DFT-LDA run on Na2Bi2S3Te in Cm finished: hole mass (harmonic mean over directions) = 0.660 m_e
DFT (PBEsol) run on ordered Sc0.125Ga0.125Al0.75N in #216 (remark: doubtful) finished: hole mass (harmonic mean over directions) = 3.106 m_e
LAK run on CaMgTe2 in P3m1 (remark: doubtful) finished: hole mass (harmonic mean over directions) = 1.296 m_e
PBEsol+D3(BJ) run on As1 Hg3 I1 S1 Se3 in #186, two-dimensional (2D) nanosheet, 1 monolayer finished: hole mass (harmonic mean over directions) = 0.551 m_e